{"formula": "the aqueous cleavage of the Si-N bond of Si(NH2)2(OH)-NH2 (a cluster model of silicon nitride) by acid hydrolysis with H3O⁺", "case": "3 further explicit waters, etchant at 1 mol/L, associative path", "xc": "ωB97M-V/SMD//B3LYP-D4", "remark": "this method missed its lab check; the change with temperature is unreliable; ωB97M-V's Si-N barriers are far below those from measured etch rates", "overall free-energy barrier ΔG‡ (80 °C, largest climb from the reactants or any earlier minimum) [kJ mol⁻¹]": 32.6, "log10 of the reaction rate per bond in 1/s from the Eyring equation at 80 °C with 1 M etchant": 8.0, "overall free-energy barrier ΔG‡ (160 °C, largest climb from the reactants or any earlier minimum) [kJ mol⁻¹]": 31.3, "log10 of the reaction rate per bond in 1/s from the Eyring equation at 160 °C with 1 M etchant": 9.2}
{"formula": "Sn2Y", "sg": "Cmcm, no. 63", "case": "r2SCAN-relaxed structure, c < a < b", "xc": "r²SCAN with spin–orbit coupling", "(ρ₀λ)_a, constant mean free path [×10⁻¹⁶ Ω m²]": 17.8, "(ρ₀λ)_b, constant mean free path [×10⁻¹⁶ Ω m²]": 21.7, "ρ₀λ product along c (constant mean free path approximation) [×10⁻¹⁶ Ω m²]": 12.5, "ρ_0λ from the directionally averaged conductivity in the constant-mean-free-path approximation [×10⁻¹⁶ Ω m²]": 16.5}
{"formula": "BaTiO3 perovskite (2 Y_Ba + 1 Ba vacancy per 8 f.u.)", "case": "lowest arrangement found, stress-free, space group P4mm, pseudocubic axes a ≤ b ≤ c, single domain at 0 K and fixed strain", "xc": "r²SCAN+rVV10 with PBEsol's Born charges and ε∞", "remark": "this method missed its lab check; functionals give different forms of the perovskite cell; the cell is polar, so this may be a frozen ferroelectric's response", "avg. static dielectric constant κ": 40.6, "total (electronic + ionic) dielectric constant along a": 52.8, "b-axis static dielectric constant": 52.8, "static dielectric tensor component ε_cc": 16.2}
{"formula": "α-Al2O3", "sg": "R-3c", "case": "C on O's site next to a vacancy of O, charge +1, spin 1/2, about C1 symmetry, nucleus: Al with 4 O at 1.77 to 2.03 Å and 1 C at 1.87 Å, 1.87 Å from the atom with the most spin", "xc": "PBEsol on HSE06 geometries", "²⁷Al quadrupolar coupling constant [MHz]": -16.1, "Voronoi spin population of the atom [electrons]": 0.006}
{"formula": "erbium-doped wurtzite AlN (25% of cation sites)", "case": "cell and ions relaxed to zero stress, one Al36Er12N48 SQS cell, single ferroelectric domain", "xc": "r²SCAN", "remark": "the same calculation in r2SCAN+rVV10 missed its lab check", "d33 [pm/V]": 11.5, "d31 [pm/V]": -4.9, "d15 [pm/V]": -3.9, "clamped-film piezoelectric coefficient d33,f along c [pm/V]": 7.08}
{"formula": "gaseous BaH2", "case": "name: barium dihydride", "xc": "binary-encounter-Bethe (BEB) theory on Hartree-Fock orbitals with an ωB97M-V threshold", "remark": "not checked against measurements; too low, as an outer core shell is left out", "total electron-impact ionization cross section at 8 eV [Å²]": 0.232, "total electron-impact ionization cross section at 10 eV [Å²]": 2.00, "total electron-impact ionization cross section at 12 eV [Å²]": 3.52, "total electron-impact ionization cross section at 15 eV [Å²]": 5.16, "total electron-impact ionization cross section at 20 eV [Å²]": 6.71, "total electron-impact ionization cross section at 30 eV [Å²]": 7.74}
{"formula": "[Ba(HO2)(H2O)8]⁺(aq)", "case": "capped square antiprismatic, singlet, ligand bound by 1 O, protonated at O; ligand, in any protonation state: peroxide", "xc": "ωB97M-V/SMD//B3LYP-D4 with no outer waters", "energy of the highest occupied molecular orbital [eV]": -8.972, "LUMO eigenvalue (state may have diffuse character) [eV]": 0.301, "continuum solvation energy [kJ mol⁻¹]": -339.3, "dipole moment in the center-of-mass frame [D]": 11.66}
{"formula": "an extra Al atom in organosilicate glass (SiCOH) with two methyl groups to three Si", "case": "charge +1, mean over cells", "xc": "PBEsol on r²SCAN geometries", "remark": "not checked against measurements; the glass is a bond-switching model; charge or spin leaves the guest in some cells; a lower path may be missing", "energy barrier to migrate 10 Å from the most stable site [eV]": 3.12}
{"formula": "gaseous MoCl2(OH)3", "xc": "PBE0-D3(BJ)", "d_min(Mo-Cl), central atom to ligand [Å]": 2.271, "longest Mo-Cl bond length, centre to ligand [Å]": 2.407, "d_min(Mo-O), central atom to ligand [Å]": 1.841, "longest Mo-O bond length, centre to ligand [Å]": 1.856, "q_IAO of the central Mo [e]": 1.66, "Bader partial charge on the Mo centre [e]": 2.49}
{"formula": "diamond cubic silicon", "case": "pair made of selenium at a substitutional site and sulfur at a substitutional site, charge +2, atom: Se with 3 Si at 2.40 to 2.41 Å, part of the defect", "xc": "r²SCAN ΔSCF", "remark": "such values missed their lab check, which had only other elements; one k-point can split like atoms by about 0.3 eV", "Se 3d initial-state CLS vs. Se_Si (q = 0) [eV]": 0.22}
{"formula": "reaction AlCpCl* → AlCl* + (Cp)* on Al/Sc-terminated Al3Sc(111)", "xc": "harmonic transition-state theory on rev-vdW-DF2", "remark": "this method missed its lab check on barriers", "log10(k_1/s⁻¹), forward step, T = 200 °C": 8.6, "log10(k_1/s⁻¹), forward step, T = 300 °C": 9.2, "log10(k_1/s⁻¹), forward step, T = 400 °C": 9.7, "300 °C reverse rate constant per site at unit coverages, log10(k/s⁻¹)": 4.0}
{"formula": "ZrCp(NMe2)3 adsorbed on chlorinated monoclinic HfO2(-111), with 2.3 terminal Cl and 6.9 bridging Cl per nm²", "case": "associative (non-dissociative) adsorption at 0.76 nm⁻²", "xc": "RPBE-D3//r²SCAN+rVV10", "remark": "not checked against measurements", "binding energy to the surface (negative if bound) [eV]": -0.73}
{"formula": "O-precovered Ru(0001) (θ = 0.25 ML, hcp hollows, 2×2 structure)", "case": "reaction H2 → H* + H* (on the surface's metal atoms), A = 1.01 nm² per cell", "xc": "rev-vdW-DF2//r²SCAN+rVV10", "remark": "r2SCAN+rVV10 missed its lab check on barriers", "barrier height measured from the adsorbed state [eV]": 0.10, "apparent activation energy relative to the separated reactants [eV]": -0.44}
{"formula": "Ir(111) substrate with a pseudomorphic Zn coating", "xc": "rev-vdW-DF2", "remark": "the same calculation in r2SCAN+rVV10 missed its lab check on wetting", "formation energy per atom of monolayer 1 relative to the unstrained bulk metal (negative = wetting) [eV]": -0.82, "film growth energy per atom for monolayer 2, referenced to the relaxed bulk metal [eV]": -0.09, "film growth energy per atom for monolayer 3, referenced to the relaxed bulk metal [eV]": -0.02, "formation energy of the first monolayer per unit area, from the bulk metal and the bare substrate [J/m^2]": -2.04, "adsorption energy per atom of the first monolayer, free-atom reference (positive = exothermic) [eV]": 1.93, "subsurface burial energy of the first monolayer, per atom (negative if burial is favored) [eV]": 0.42}
{"formula": "indium nitride", "sg": "P63mc, no. 186", "case": "Ge substituting for In at an IDB*-type inversion domain boundary on (10-10), defect charge of +1", "xc": "PBEsol on r²SCAN geometries", "remark": "not checked against measurements", "E_seg at the site nearest the fault plane, negative for binding [eV]": -0.013, "segregation energy at the lowest-energy site near the fault (negative = bound) [eV]": -0.163}
{"formula": "adsorbed Si2H6 on Mo(110) with preadsorbed F at 7.1 atoms/nm²", "case": "in-plane cell area 1.12 nm²", "xc": "optB88-vdW//rev-vdW-DF2", "remark": "the same calculation in rev-vdW-DF2 missed its lab check on clean surfaces; the layer rearranges into a higher form than its reference, and a lower one may exist; an adsorbate has partly split; an adsorbed state may be short-lived; it may split as it lands", "ΔE_ads (negative for stable adsorption) [eV]": -2.15}
{"formula": "MoOBr⁻ formation by electron attachment to gas-phase MoOBr2 with loss of a neutral bromine atom", "xc": "CCSD(T)//ωB97X-D3(BJ)", "remark": "not checked against measurements; some of this molecule's thresholds have a large triples correction; a ground state's spin is unsure", "thermochemical threshold at 0 K [eV]": 2.21}
{"formula": "gaseous (1,3-cyclohexadiene)(methylcyclopentadienyl)iridium (Ir(MeCp)(chd))", "case": "Ir atom (bonded to 9 C), in the isolated-molecule limit", "xc": "RPBE ΔSCF on r²SCAN+rVV10 geometries", "remark": "its lab check passed, but lacked some of these elements; its calibration, in a metal, may not carry over; less sure for a transition metal in a compound", "iridium 4f7/2 ionisation energy referred to the vacuum level and calibrated against one measured line [eV]": 66.52}
{"formula": "AlN (wurtzite), Mg content 16.7% and Zr content 16.7% of cation sites", "case": "(0001)-oriented film at +2% biaxial strain, single Al32Mg8Zr8N48 special quasirandom structure", "xc": "r²SCAN+rVV10", "Bader charge of Al (average) [e]": 2.49, "Bader charge of Mg (average) [e]": 1.70, "Bader charge of Zr (average) [e]": 2.30, "Bader charge of N (average) [e]": -2.33}
{"formula": "amorphous InGaZnO4 (cooled at 270 K/ps)", "case": "In atom (bonded to 5 O; to 6 O without the defect; 2.26 Å from the defect) at an O vacancy (charge 0; the missing O was bonded to 2 In, 1 Ga and 1 Zn; nearest metals Ga at 1.6 Å, In at 1.9 Å, Zn at 2.0 Å, In at 2.3 Å and In at 3.6 Å)", "xc": "r²SCAN", "remark": "not checked against measurements; a learned potential made the glass; with the core hole its sign may differ", "initial-state contribution to the In 1s binding energy shift from the average over In atoms in the defect-free film [eV]": 0.40, "initial-state In 1s core-level binding energy shift relative to the same atom in the defect-free structure [eV]": 0.31}
{"formula": "one Cr atom on a free-standing graphene monolayer with a divacancy and 4 substitutional N at its rim", "case": "at its adsorption site", "xc": "r²SCAN+rVV10", "Q_B(Cr) [e]": 1.41, "d_min(Cr–N) [Å]": 1.94}
{"formula": "hydroxylated α-cristobalite SiO2(101) (single silanols, 4.9 OH/nm²)", "case": "band of the Si-H stretch of SiH3 bonded to O (2 modes per cell) at the reacting site after the step Hf-O-H* + SiH3(NiPr2) → Hf-O-SiH3* + HNiPr2 (earlier: HfCl4 binds at O-H and loses Cl as HCl, then H2O replaces the grafted group's Cl with OH, releasing HCl (three times)), in-plane cell area of 1.6 nm²", "xc": "r²SCAN+rVV10", "remark": "such values missed their lab check in r2SCAN+rVV10; the product may have lower forms", "lowest harmonic frequency in the band [cm^-1]": 2218, "highest harmonic frequency in the band [cm^-1]": 2224}
{"formula": "bare W(110)", "case": "reaction MoCl5 → MoCl4* + Cl* at a full inhibitor layer of butylamine (bound by BuNH2 → C4H10N* + ½ H2; 6.1 per nm²), 1.48 nm² cell", "xc": "rev-vdW-DF2//r²SCAN+rVV10", "remark": "not checked against measurements; the top may be a constrained point on the way into the layer", "apparent activation energy relative to the separated reactants [eV]": 1.80, "transition-state energy difference between the inhibited and uninhibited surfaces (inhibited − uninhibited, each at its best site) [eV]": 7.94}
{"formula": "(0001)-oriented LaF3 surface", "case": "reaction La* + 3 F* + 2 CH3COOH(g) → La vacancy + LaF(CH3COO)2(g) + 2 HF(g) at a top La atom (originally bonded to 9 F), surface area of 1.33 nm² per cell", "xc": "rev-vdW-DF2//r²SCAN+rVV10", "remark": "r2SCAN+rVV10 missed its lab check on which materials etch", "energy change of the overall reaction per etched atom [eV]": 5.11}